First-principles data

4H-SiC–a-Si$_{0.9}$Al$_{0.1}$O$_{1.19}$N$_{0.51}$ interface
functional: r2SCAN with hybrid band edges
remark: a learned potential made the glass
VBO (4H-SiC relative to Si$_{0.9}$Al$_{0.1}$O$_{1.19}$N$_{0.51}$): 1.681 eV

largely disordered Be$_{3}$Pb electrode on a-Al$_{2}$O$_{3}$, with 7 O/nm² at the interface
functional: r2SCAN with HSE06 band edges
remark: a learned potential made the glass; doubtful
φ$_{Bp}$: 4.708 eV

crystalline NbWC$_{2}$ electrode on a-HfO$_{2}$, with 7 O/nm² at the interface
functional: r2SCAN with HSE06 band edges
remark: a learned potential made the glass; doubtful
φ$_{Bp}$: 3.38 eV

Ag$_{3}$Al electrode on a-HfSiO$_{4}$
functional: r2SCAN with HSE06 band edges
remark: a learned potential made the glass; doubtful
φ$_{Bp}$: 4.657 eV

Tl3W on amorphous SiO2
functional: r2SCAN with HSE06 band edges
remark: a learned potential made the glass; doubtful
φ$_{Bp}$: 5.433 eV

Lu3Fe on amorphous HfO2
functional: r2SCAN with HSE06 band edges
remark: a learned potential made the glass; doubtful
φ$_{Bp}$: 4.623 eV

crystalline W$_{3}$Cr electrode on a-Al$_{2}$O$_{3}$, with 4.5 O/nm² at the interface
functional: r2SCAN with HSE06 band edges
remark: a learned potential made the glass; doubtful
φ$_{Bp}$: 4.002 eV

Ti3Bi on amorphous ZrO2
functional: r2SCAN with HSE06 band edges
remark: a learned potential made the glass; doubtful
φ$_{Bp}$: 4.169 eV

largely disordered IrPb on amorphous Al2O3 with 7 O/nm² between them
functional: r2SCAN with HSE06 band edges
remark: a learned potential made the glass; doubtful
φ$_{Bp}$: 3.026 eV

crystalline NbTi electrode on a-Al$_{2}$O$_{3}$
functional: r2SCAN with HSE06 band edges
remark: a learned potential made the glass; doubtful
φ$_{Bp}$: 4.342 eV

crystalline Os$_{3}$Rh electrode on a-HfSiO$_{4}$, with 2 O/nm² at the interface
functional: r2SCAN with HSE06 band edges
remark: a learned potential made the glass; doubtful
φ$_{Bp}$: 3.608 eV

crystalline Mo$_{3}$Pd electrode on a-HfSiO$_{4}$, with 2 O/nm² at the interface
functional: r2SCAN with HSE06 band edges
remark: a learned potential made the glass; doubtful
φ$_{Bp}$: 4.10 eV

crystalline Ta$_{3}$ZrN$_{4}$ electrode on a-Al$_{2}$O$_{3}$
functional: r2SCAN with HSE06 band edges
remark: a learned potential made the glass; doubtful
φ$_{Bp}$: 4.056 eV

GaN–a-InLaO$_{3}$ interface
functional: r2SCAN with hybrid band edges
remark: a learned potential made the glass
VBO (GaN relative to InLaO$_{3}$): 0.825 eV

GaN–a-Ga$_{0.6}$Al$_{0.4}$O$_{1.5}$ interface
functional: r2SCAN with hybrid band edges
remark: a learned potential made the glass
VBO (GaN relative to Ga$_{0.6}$Al$_{0.4}$O$_{1.5}$): 1.198 eV

TaN (100)–1L-BiOI interface
functional: r2SCAN+rVV10 with HSE06 band edges
remark: this method failed a lab check: a barrier's change between two contacts, against spectra
φ$_{Bp}$: 2.852 eV